DFT results

Compound, Space group, System, Theory, Result
C6Cl8O4, "P-1, no. 2", -, r2SCAN+D3(BJ), density 2.049 g/cm³; average distance from each atom to its closest neighbor 1.505 Å; lattice parameter a 5.715 Å; length of lattice vector b 6.005 Å; cell parameter along the c axis 10.44 Å; avg. 1NN shell distance (Cl site) 1.757 Å
Cd3Ag2Zn, Cmmm, -, DFT-r2SCAN, density 9.270 g/cm³; average distance from each atom to its closest neighbor 2.908 Å; lattice parameter a 4.286 Å
LiNCO, "Pm, no. 6", -, rev-vdW-DF2, density 1.851 g/cm³; average distance from each atom to its closest neighbor 1.414 Å; lattice parameter a 3.185 Å; length of lattice vector b 5.498 Å; cell parameter along the c axis 5.179 Å; conventional unit cell angle β 104.5 degrees
HfV2NiSi2, "R-3m, no. 166", -, DFT-r2SCAN, density 6.705 g/cm³; average distance from each atom to its closest neighbor 2.420 Å; lattice parameter a 3.761 Å; cell parameter along the c axis 23.96 Å; Hf-site bond length averaged over the 8 nearest neighbours 2.797 Å
Y4AuCd, "P4/mmm, no. 123", -, DFT-PBEsol, density 6.989 g/cm³; average distance from each atom to its closest neighbor 3.125 Å; lattice parameter a 3.597 Å; cell parameter along the c axis 12.21 Å; Cd-site bond length averaged over the 8 nearest neighbours 3.192 Å
Al2OTe2, "Imm2, no. 44", -, DFT-HSE06, density 3.716 g/cm³; average distance from each atom to its closest neighbor 2.067 Å; lattice parameter a 4.179 Å; length of lattice vector b 11.44 Å; cell parameter along the c axis 6.079 Å; O-site bond length averaged over the 2 nearest neighbours 1.696 Å
BaBiN3, "Pm-3m, no. 221", -, DFT-r2SCAN, density 7.686 g/cm³; average distance from each atom to its closest neighbor 2.370 Å; lattice parameter a 4.378 Å; N-site bond length averaged over the 2 nearest neighbours 2.189 Å
Ti2ScN, "R3m, no. 160", -, DFT-r2SCAN, density 4.238 g/cm³; average distance from each atom to its closest neighbor 2.345 Å; lattice parameter a 3.071 Å; cell parameter along the c axis 22.27 Å; Sc-site bond length averaged over the 12 nearest neighbours 3.100 Å
Sc6Co2Ru3, "Immm, no. 71", -, DFT-r2SCAN, density 6.090 g/cm³; average distance from each atom to its closest neighbor 2.688 Å; lattice parameter a 4.487 Å; length of lattice vector b 6.275 Å; cell parameter along the c axis 13.38 Å; Co-site bond length averaged over the 8 nearest neighbours 2.730 Å
Cd2Pb2SSe3, "P3m1, no. 156", -, DFT-PBEsol, density 5.989 g/cm³; average distance from each atom to its closest neighbor 2.704 Å; lattice parameter a 4.275 Å; cell parameter along the c axis 15.91 Å; Pb-site bond length averaged over the 4 nearest neighbours 2.910 Å
Hf5Au3, "P4/mmm, no. 123", -, DFT-r2SCAN, density 15.47 g/cm³; average distance from each atom to its closest neighbor 2.935 Å; lattice parameter a 3.232 Å; cell parameter along the c axis 15.25 Å; Au-site bond length averaged over the 8 nearest neighbours 2.948 Å
EuCo2Sb2, I4/mmm, -, DFT-PBEsol, density 8.740 g/cm³; average distance from each atom to its closest neighbor 2.633 Å; lattice parameter a 4.241 Å; cell parameter along the c axis 10.84 Å; Co-site bond length averaged over the 4 nearest neighbours 2.457 Å
W2Mo4AlGa, P1, -, DFT-r2SCAN, density 11.60 g/cm³; average distance from each atom to its closest neighbor 2.543 Å; lattice parameter a 6.976 Å; length of lattice vector b 7.018 Å; cell parameter along the c axis 8.575 Å
SnI2O3S2, P3121, -, r2SCAN+D3(BJ), density 3.910 g/cm³; average distance from each atom to its closest neighbor 1.953 Å; lattice parameter a 7.084 Å; cell parameter along the c axis 14.21 Å; avg. 1NN shell distance (I site) 2.675 Å
RuCo4Ag3, "Pmmm, no. 47", -, DFT-PBEsol, density 10.36 g/cm³; average distance from each atom to its closest neighbor 2.601 Å; lattice parameter a 3.679 Å; length of lattice vector b 3.804 Å; cell parameter along the c axis 7.568 Å; Ag-site bond length averaged over the 12 nearest neighbours 2.667 Å
SrMgSb, "I4/mmm, no. 139", -, DFT-PBEsol, density 4.484 g/cm³; average distance from each atom to its closest neighbor 3.167 Å; lattice parameter a 4.562 Å; cell parameter along the c axis 16.63 Å; Sr-site bond length averaged over the 9 nearest neighbours 3.451 Å
Zr2Sn, "Pnma, no. 62", -, DFT-r2SCAN, density 7.460 g/cm³; average distance from each atom to its closest neighbor 3.006 Å; lattice parameter a 5.995 Å; length of lattice vector b 4.849 Å; cell parameter along the c axis 9.224 Å; d_min(Sn–any atom) 3.001 Å
Ti2V3Mo, "R-3m, no. 166", -, DFT-r2SCAN, density 6.258 g/cm³; average distance from each atom to its closest neighbor 2.624 Å; lattice parameter a 5.146 Å; cell parameter along the c axis 11.96 Å; Mo-site bond length averaged over the 6 nearest neighbours 2.486 Å
LiSrHfNbO6, "F-43m, no. 216", -, DFT-HSE06, density 5.934 g/cm³; average distance from each atom to its closest neighbor 2.148 Å; lattice parameter a 8.026 Å; Li-site bond length averaged over the 12 nearest neighbours 2.838 Å
MgCd5S6, "C222, no. 21", -, DFT-HSE06, density 4.304 g/cm³; average distance from each atom to its closest neighbor 2.510 Å; lattice parameter a 5.852 Å; length of lattice vector b 17.56 Å; cell parameter along the c axis 5.849 Å; S-site bond length averaged over the 4 nearest neighbours 2.534 Å
Cu2Se3, "Immm, no. 71", -, DFT-r2SCAN, density 6.160 g/cm³; average distance from each atom to its closest neighbor 2.386 Å; lattice parameter a 2.959 Å; length of lattice vector b 7.376 Å; cell parameter along the c axis 8.992 Å; Cu-site bond length averaged over the 6 nearest neighbours 2.598 Å
C6Cl4Te6Ru2, "C2/m, no. 12", at p = 2 GPa, r2SCAN+rVV10, density 4.097 g/cm³; average distance from each atom to its closest neighbor 1.999 Å; avg. 1NN shell distance (Te site) 1.882 Å
Cd5MgSTe5, "Pmm2, no. 25", -, DFT-HSE06, density 5.232 g/cm³; average distance from each atom to its closest neighbor 2.765 Å; lattice parameter a 4.558 Å; length of lattice vector b 4.558 Å; cell parameter along the c axis 19.20 Å; Mg-site bond length averaged over the 4 nearest neighbours 2.788 Å
ScFeO3, "R-3c, no. 167", -, DFT-PBEsol, density 5.256 g/cm³; average distance from each atom to its closest neighbor 1.922 Å; lattice parameter a 5.207 Å; cell parameter along the c axis 12.01 Å; Sc-site bond length averaged over the 9 nearest neighbours 2.387 Å